Computed values

PBEsol predicts that LuTl2InCl6 (No. 146) has an atomic volume of 32.0 Å³/atom.